DFT results

crystal	method	remark	result
isolated Ru adatom on Ag(111) under 3% biaxial compressive strain	RPBE	not checked against measurements	minimum activation energy for surface diffusion by hopping 0.044 eV
a single W adatom on Cu(111) with Mo in a quarter of its top layer	r2SCAN+rVV10	not checked against measurements; the adatom is metastable, as it's lower once it enters or rearranges the surface; it may sink or react before it hops; the adatom is partly embedded, or the surface buckles under it; the added element's arrangement is assumed	minimum activation energy for surface diffusion by hopping 0.267 eV; exchange diffusion barrier with a surface atom 0.436 eV
one Al atom adsorbed on the Mo(110) slab with an applied equibiaxial tensile strain of 3%	RPBE	not checked against measurements	minimum activation energy for surface diffusion by hopping 0.442 eV
a single Ti adatom on monolayer h-BN under 3% of biaxial tension	HSE06//r2SCAN+rVV10	the same calculation in r2SCAN+rVV10 missed its lab check on barriers	minimum activation energy for surface diffusion by hopping 0.223 eV
lone C ad-atom directly on ZrN(100), with no layer in between	RPBE	the same calculation in r2SCAN+rVV10 missed its lab check on barriers; the program warned about an electronic state	minimum activation energy for surface diffusion by hopping 1.876 eV
Au adatom on single-layer 1T-PtS<sub>2</sub>	rev-vdW-DF2	the same calculation in r2SCAN+rVV10 missed its lab check on barriers	minimum activation energy for surface diffusion by hopping 0.177 eV
a single Rh adatom on Rh(111) with a quarter monolayer of N	r2SCAN+rVV10	not checked against measurements; the slab's magnetism may be an artefact; the added element's arrangement is assumed	minimum activation energy for surface diffusion by hopping 0.776 eV
a single Cu adatom on Pt(111) with a quarter monolayer of O	DFT (PBEsol)	not checked against measurements; the added element's arrangement is assumed	minimum activation energy for surface diffusion by hopping 0.252 eV
single In adatom supported on a WSe<sub>2</sub> monolayer sheet	DFT (PBEsol)	the same calculation in r2SCAN+rVV10 missed its lab check on barriers	minimum activation energy for surface diffusion by hopping 0.117 eV
isolated Au adatom on W(211)	r2SCAN+rVV10	this method missed its lab check on barriers; the program warned about an electronic state; the slab's magnetism may be an artefact	minimum activation energy for surface diffusion by hopping 0.310 eV; surface migration energy by the hopping mechanism, second easiest direction 0.460 eV
isolated Na adatom on Hf(0001)	RPBE	the same calculation in r2SCAN+rVV10 missed its lab check on barriers; the slab's magnetism may be an artefact	minimum activation energy for surface diffusion by hopping 0.012 eV
Cu adatom on single-layer 1T-HfSe<sub>2</sub>	r2SCAN+rVV10	this method missed its lab check on barriers; may depend on the cell and k-mesh	minimum activation energy for surface diffusion by hopping 0.595 eV
Ag adatom on monolayer WS<sub>2</sub>, biaxial tensile strain ε = 3%, single-adatom limit	rev-vdW-DF2	the same calculation in r2SCAN+rVV10 missed its lab check on barriers	minimum activation energy for surface diffusion by hopping 0.057 eV
a single Mo adatom on Al(111) with Sn in a quarter of its top layer	r2SCAN+rVV10	not checked against measurements; a lower route may have been missed; the adatom is metastable, as it's lower once it enters or rearranges the surface; the adatom is partly embedded, or the surface buckles under it; the added element's arrangement is assumed	minimum activation energy for surface diffusion by hopping 1.300 eV; exchange diffusion barrier with a surface atom 0.496 eV
isolated Ag adatom on Zr(0001)	RPBE	the same calculation in r2SCAN+rVV10 missed its lab check on barriers; the program warned about an electronic state; the slab's magnetism may be an artefact	minimum activation energy for surface diffusion by hopping 0.062 eV
isolated F adatom on Zn(0001)	DFT (PBEsol)	the same calculation in r2SCAN+rVV10 missed its lab check on barriers	minimum activation energy for surface diffusion by hopping 0.054 eV